Computed values

- Sn3ZnO4 in Amm2, Sb substituting for Zn (site 1 of 2), 1 in 4: HSE06+D3(BJ) calculated largest gap near E_F 0.723 eV, calculated E_LUMO − E_HOMO 0.000 eV
- SnGe4Si in P3m1: DFT-r2SCAN a-axis length 4.095 angstrom, c 10.02 angstrom
- Hg3STe2 in Cmc21, (100) surface, 13.4 Å film: DFT-PBEsol calculated bandgap energy 0.5 eV
- Al6GaAs6Sb in R3m, neutral antisite Sb on the As sublattice (site 1 of 6), 42-atom cell, from the pure elements: DFT-HSE06 (remark: doubtful: it includes the strain energy of another functional's geometry) formation enthalpy 0.6 eV
- HfFe4Ge6 in I-42m, (001) surface, 13.0 Å film: HISS calculated bandgap energy 0.6 eV
- Be2H3BO5 in P1, 2D sheet, 1 layer: optPBE-vdW (remark: doubtful) E_vac − E_VBM 4.5 eV
- InNb3 in Pm-3n, Re on the Nb site, 1 in 24: DFT-r2SCAN density of states within about 0.4 eV of the Fermi energy 1.180 states/eV per atom
- BiZnMg in C2/m, 2D sheet, 1 layer: vdW-DF3-opt2 density of states within about 0.2 eV of the Fermi energy 0.205 states/eV per atom
- Co2ZrAs2 in P4/nmm, (100) surface, 5.9 Å film: PBEsol+DMFT largest long-lived d-shell local moment in the paramagnetic state 0.377 μ_B, largest instantaneous d-shell magnetic moment 1.446 μ_B, mass enhancement m*/m 1.461
- Ge9C in Cm: DFT-r2SCAN minimum distance between any two atoms 2.012 angstrom
- Ag6CaSr2 in P6/mmm: DFT-PBEsol (remark: without LO-TO splitting) top zone-centre optical mode 168 cm^-1
- Al4RhCoIr in Amm2: DFT-r2SCAN a-axis length 4.147 angstrom, lattice parameter b 5.695 angstrom, c 8.361 angstrom, theoretical density 7.770 g/cm³, mean NN distance 2.510 angstrom, mean nearest-neighbour (NN) distance of cobalt for a coordination number of 12 2.626 angstrom
- Ni3Sc2Si in P63/mmc, neutral vacancy on the Ni sublattice, 36-atom cell: DFT (LDA) density of states within about 0.4 eV of the Fermi energy 0.658 states/eV per atom
- HgTi2Br4 in C2/m, neutral antisite Hg on the Ti sublattice, 28-atom cell: DFT-PBEsol calculated largest gap near E_F 0.252 eV
- VZrHfN3 in Imm2, (010) surface, 8.9 Å film: DFT-r2SCAN density of states within about 0.2 eV of the Fermi energy 0.234 states/eV per atom, highest spin magnetic moment among all atomic sites 2.007 μ_B
- SrCuCrAs2 in I-4m2, Zr substituting for Sr, 1 in 5: PBEsol+DMFT largest long-lived d-shell local moment in the paramagnetic state 3.889 μ_B, largest instantaneous d-shell magnetic moment 4.051 μ_B
- Zn3BeSeTe3 in Cm, neutral antisite Se on the Te sublattice (next to 4 Zn), 32-atom cell, from the pure elements: r2SCAN+D4 formation enthalpy -0.7 eV
- Ti2Hf2Se7Te in Pm, 2D sheet, 1 layer: r2SCAN+D3(BJ) cleavage energy E_cl 0.4 J/m2
- AgZr2Sc2 in I4/mmm, (110) surface, 6.7 Å film: DFT (LDA) workfunction 3.6 eV
- Mo6Ti in Fmmm: DFT (LDA) density of states within about 0.2 eV of the Fermi energy 0.706 states/eV per atom
- VCrP2O8F2 in P-1, neutral native Cr interstitial, 28-atom cell: AK13 total spin magnetic moment of the cell 12 μ_B, highest spin magnetic moment among all atomic sites 2.996 μ_B
- HgBeS2 in Pmn21, (100) surface, 5.5 Å film: DFT (LDA) calculated bandgap energy 2.0 eV
- TaAg2PO6 in C2/m: DFT-r2SCAN (remark: doubtful) reciprocal of the direction-averaged inverse hole effective mass 7.216 m0
- Ga3Ni2RhZr3 in P-62m: DFT-HSE06 density of states within about 0.2 eV of the Fermi energy 0.354 states/eV per atom
- CuNiCo in P4/nmm, (100) surface, 3.7 Å film: DFT (LDA) net magnetic moment μ 0.8 μB per atom
- Ru2CoAg in P3m1, (11-20) surface, 8.1 Å film: DFT-r2SCAN net magnetic moment μ 0.7 μB per atom
- SnCu2S3 in Cmc21, (100) surface, 5.7 Å film: DFT-PBEsol electron affinity χ 4.6 eV
- WTa3C3 in R3m, (11-20) surface, 7.7 Å film: DFT-r2SCAN mean NN distance 2.104 angstrom, slab thickness between the outermost nuclei 6.205 angstrom, minimum distance between any two atoms 2.015 angstrom
- Ti3SiO8 in P2/m, Bi on the Si site, 1 in 4: DFT-HSE06 calculated largest gap near E_F 1.149 eV, calculated E_LUMO − E_HOMO 0.923 eV, total spin magnetic moment of the cell 1 μ_B, highest spin magnetic moment among all atomic sites 0.171 μ_B
- VO, (11-20) film, about 9 Å thick, with Se for the outermost O: DFT (LDA) workfunction 4.4 eV
- Zn3HgMg2Te6 in P3m1, neutral vacancy on the Te sublattice (site 3 of 6), 36-atom cell, from the pure elements: DFT-r2SCAN formation enthalpy 1.3 eV
- Rh2MoZr3 in P-3m1, Au on the Rh site (site 1 of 3), 1 in 12: vdW-DF-cx density of states within about 0.4 eV of the Fermi energy 0.625 states/eV per atom